Computed values

| Crystal | Symmetry | System | Theory | Remark | Theoretical electronic band gap [eV] |
|---|---|---|---|---|---|
| L10 MnPd | P4/mmm | +1% biaxial strain in the (001) plane | DFT-HSE06 | - | 0.0 |
| Ga2ZnSiAs3P | Cm | - | HISS | - | 2.2 |
| ordered In0.25Ga0.75P | Pmm2 | - | TM | doubtful: the cell isn't fully relaxed | 1.5 |
| ordered ZnS0.4Se0.4Te0.2 | I-4m2 | - | DFT-HSE06 | - | 2.1 |